DFT results

crystal	symmetry	functional	magnetic moment [μB/atom]
rhombohedral copper scandium oxide	-	HSE06	0.00
LiWH4	I41/amd	r²SCAN	0.00
LaYO2Te	P4/nmm	r²SCAN	0.00
CdThSe3	Cmcm	r2SCAN+rVV10	0.00
CaCu2S2	P-3m1	r²SCAN	0.00
Ca3SiBr3	Pm-3m	PBEsol	0.00
RbAuTe2	P4/mbm	r2SCAN+rVV10	0.00
ZrGeO4	I41/a	r2SCAN+rVV10	0.00